uncovered amorphous Al2O3 surface, top Al atom (originally bonded to 3 O) carrying 3 acac (the surface has 3 H on its O atoms), in-plane supercell area: 1.11 nm2 by r2SCAN+rVV10 (remark: crowded by its periodic images; one patch of a glass that a learned potential made) → Bader net atomic charge (NAC) of Al 2.61 e, combined Bader charge of the ligands -2.66 e, Δz(Al), outward positive 1.82 Å, shortest surface bond of the Al atom 1.84 Å, number of bonds anchoring the aluminum atom to the surface that remain 1
AlF3 in amorphous form, top Al atom (originally bonded to 5 F), in-plane supercell area: 1.39 nm2 by r2SCAN+rVV10 (remark: one site of one small amorphous model) → Bader net atomic charge (NAC) of Al 2.64 e, shortest surface bond of the Al atom 1.80 Å